With r2SCAN+SOC, we obtain for Sb substituting for Al in B2 RuAl (space group Pm-3m) (6.25% Sb) a density of states within about 0.4 eV of the Fermi level of 0.683 states/eV per atom. Calculations on a neutral Ag vacancy (5-fold site) in Sr2Ag3InGa4 (space group P-4m2) (30-atom cell) with r2SCAN+SOC yield a density of states within about 0.4 eV of the Fermi level of 0.455 states/eV per atom. Calculations on Mn substituting for Ni in Ni2Zn3Ge (space group Fd-3m) (1 in 8) with r²SCAN yield a density of states within about 0.4 eV of the Fermi level of 0.312 states/eV per atom, a spin polarisation near the Fermi level of -5.44 %, a net spin moment of the cell of 3.637 μB and a largest spin moment on one atom of 3.239 μB. Calculations on Cr substituting for Mo (next to 6 S) in NbMo3S7Se (space group Pm) (1 in 6) with vdW-DF-cx yield a density of states within about 0.4 eV of the Fermi level of 0.315 states/eV per atom, a spin polarisation near the Fermi level of -10.06 %, a net spin moment of the cell of 0.540 μB and a largest spin moment on one atom of 0.582 μB. Calculations on monoclinic Ag5Pt (space group C2/m) with r²SCAN yield a density of states within about 0.4 eV of the Fermi level of 0.303 states/eV per atom. Calculations on a neutral ruthenium vacancy defect (14-fold site) in orthorhombic GeRu6Si5 (space group Pmmm) (24-atom supercell) with TASK yield a density of states within about 0.4 eV of the Fermi level of 0.246 states/eV per atom. With HSE, we obtain for germanium replacing carbon (next to 3 Si and 1 Ti) in trigonal C4NbSiTi2 (space group P3m1) (on 1 of 16 sublattice sites) a density of states within about 0.4 eV of the Fermi level of 0.274 states/eV per atom. Calculations on orthorhombic ordered Zr1.5Ti1.5Au (space group Pmm2) with HSE12s yield a density of states within about 0.4 eV of the Fermi level of 0.695 states/eV per atom.